Computed values

Crystal & Space group & Case & Theory & Remark & Result \\
\hline
Si dangling bond (backed by three N) with P in place of the Si near the interface of SiO2 on Si3N4 (model 2) & - & a-Si$_3$N$_4$ side of interface 1, d = 2.3 Å & DFT (r2SCAN) & one site in one model; a metastable level in HSE06; the defect moves or rebonds away from this site; its depth differs with its charge; the same calculation in HSE06 missed its lab check & E(-1/-2) − E$_V$, with E$_V$ of amorphous Si$_3$N$_4$ 2.28 eV \\
one Se atom on free-standing graphene with a six-carbon vacancy (one hexagon) functionalized with 6 H atoms, one per rim carbon & - & at its landing site & r2SCAN+rVV10 & - & out-of-plane distance from the sheet's midplane 2.09 Å; net Bader charge of selenium -0.05 e; local magnetic moment of Se (PAW sphere) 0.00 Bohr magnetons; distance d(Se–C) from the guest Se to the sheet's closest C 2.01 Å; maximal single-atom displacement in the host sheet 0.49 Å; total magnetic moment 0.00 Bohr magnetons \\
reaction HCl + In(OH)$_2$(OInCl$_2$(H$_2$O))(H$_2$O) → InCl$_3$(H$_2$O) + In(OH)$_3$(H$_2$O) in water & - & 1 M undissociated species in pure water, implicit solvent only & PBE0-D3(BJ)/SMD//B3LYP-D4 & checked against only a few measurements & Δ$_r$G(25 °C) -38.8 kJ/mol \\
(111) face of bare platinum & - & ordered monolayer of the sulfonic acid C10H5F17O3S (R-SO3H → RSO3* + ½ H2, R = 1H,1H,2H,2H-perfluorodecyl), surface density 3.75 molecules per nm², 1 in each cell & optB88-vdW on rev-vdW-DF2 geometries & not checked against measurements; noisy by about 0.05 eV & work function Φ of the uncoated substrate 6.00 eV \\
SiO$_2$(101) surface (α-cristobalite) bearing 4.9 OH/nm² as single silanols & - & reaction O-Ni(acac)* + N2H4 → O-Ni(NHNH2)* + Hacac (co-reactant's ligand exchange; following O-H* + Ni(acac)2 → O-Ni(acac)* + Hacac; the grafted Ni is bonded to one O and one OH of the surface), surface cell area 1.63 nm² & rev-vdW-DF2//r2SCAN+rVV10 & not checked against measurements & adsorption energy of the reactant before it reacts (negative values mean binding) -1.90 eV; net reaction energy including product desorption, from separated reactants to separated products 0.30 eV; reaction energy for the lowest-energy site found, between separated reactants and separated products 0.16 eV; energy of the adsorbed products relative to the separated reactants, before desorption -0.81 eV; E$_{des}$ of the gaseous product 1.11 eV \\
a Si dangling bond (backed by two Si and one O) near the interface of HfSiO4 on Si(001) & - & 0.6 Å into the Si from interface 2, the lower (001) face of Si against HfSiO4, total charge 0, reaction: Si• + HF → Si-F + H & HISS & one path at one site in one model; an end point may not be fully relaxed; not checked against measurements & reaction energy ΔE$_r$ with non-interacting reactants and non-interacting products -0.16 eV \\
amorphous In-Ga-O with In:Ga = 1:2 & - & Ga atom (bonded to 5 O at 1.83 to 2.11 Å), undefected host, quenched structure no. 6 & DFT (r2SCAN) & such values missed their lab check; a learned potential made the glass & nuclear quadrupole coupling constant C_Q of ⁷¹Ga -26.0 MHz; quadrupole asymmetry parameter η 0.68 \\
elementary step AlH$_2$F* + * → AlHF* + H* on Ni$_2$Al$_3$(10$\bar{1}$1) with Al termination & - & - & rev-vdW-DF2 & - & length of the breaking Al-H bond in the transition state 3.22 Å; TS imaginary mode frequency with a frozen slab (absolute value) 60 1/cm; transition-state net Bader charge of the adsorbate -1.43 e; ZPVE correction to the forward barrier height -0.04 eV \\
interstitial Sb in amorphous WSi$_2$ & - & optimized from starting points in the largest free-volume pockets, avg. over sites & DFT (r2SCAN) & a learned potential made the glass & QTAIM charge of Sb at the equilibrium position -0.03 e; Bader volume of Sb at its equilibrium site 20.4 Å^3; magnetic moment of Sb at rest 0 Bohr magnetons; nearest-neighbor distance of Sb in the relaxed structure 2.62 Å \\
a 2-atom Mg cluster on bare TaC(100) & - & lowest flat-lying form & r2SCAN+rVV10 & - & d$_{min}$(Mg-Mg) in the cluster 3.02 Å; shortest bond length to surface C 2.18 Å; m$_s$ of the cluster (Hirshfeld, net) 0.0 Bohr magnetons; cluster adhesion energy referenced to the unrelaxed gas-phase cluster in its supported shape (positive means bound) 3.24 eV \\
polar o-HfO$_2$ co-doped on the cation sublattice with Ba (6.25%) and W (6.25%) & - & zero stress, one Hf$_{28}$Ba$_2$W$_2$O$_{64}$ special quasirandom structure (SQS) & r2SCAN+rVV10 & - & O effective coordination number 3.1; average bond length of O 2.114 Å \\
gas-phase ligand exchange MoHCp(CO)3 + SiH2Cl2 → MoCpCl(CO)3 + SiH3Cl & - & - & PW6B95-D3(BJ)//ωB97X-D3(BJ) & not checked against measurements; part of the path wasn't followed, so the barrier may be higher & activation enthalpy at 298 K relative to the separated reactants on the singlet surface 140.9 kJ/mol \\
interstitial Ni in amorphous In$_2$O$_3$ & - & ground-state site in each structural model, averaged over models & r2SCAN+rVV10 on r2SCAN geometries & not checked against measurements; a learned potential made the glass; charge or spin leaves the guest in some cells; an electronic state is unsure; a charge between them is left out, as it didn't stay on the guest; inside a band & (-1/+2) level relative to the valence band maximum 1.48 eV \\
intermediate in the aqueous oxidation of the Si-H bond of Si(OSiH3)(SiH3)2-H (a cluster model of silicon's native oxide) by H2O2 with HCl & - & 3 further explicit waters, etchant at 1 mol/L, its parts already together, multistep oxidation; at this point: adduct & ωB97M-V/SMD//B3LYP-D4 & - & Si(central)–H(leaving) Wiberg index 0.87; intrinsic atomic orbital partial charge on the central silicon atom 0.71 e; charge of the departing H atom in the intrinsic atomic orbital basis -0.18 e \\
Hf & P6$_3$/mmc, #194 & F interstitial defect (F$_\text{i}$), P_F$_2$ = 1 bar, solid solution only, compounds not considered & r2SCAN+rVV10 on rescaled r2SCAN geometries & not checked against measurements; beyond the dilute limit, so only a formal value & log₁₀ c$_{eq}$ (dissolved F atoms per host atom, T = 100 °C) 50.0; log₁₀ c$_{eq}$ (dissolved F atoms per host atom, T = 400 °C) 25.9; log₁₀ c$_{eq}$ (dissolved F atoms per host atom, T = 800 °C) 14.8 \\
amorphous In-Ga-Zn oxide (In:Ga:Zn = 3:1:1) & - & O atom (bonded to 3 In and 1 Zn at 1.93 to 2.20 Å), defect-free, quenched sample 6 & HSE06 on r2SCAN geometries & such values missed their lab check; a learned potential made the glass & C_Q(¹⁷O) 2.53 MHz \\